DFT results

According to DFT (r2SCAN), Cr₂GaGe (#129) has an atomic volume of 15.3 Å3/atom.